DFT results

Crystal, Symmetry, Theory, Remark, Energy change on decomposition releasing solid Ni [eV per Ni atom]
NiPdP, P-62m, DFT (r2SCAN), the crystal is unstable, 0.40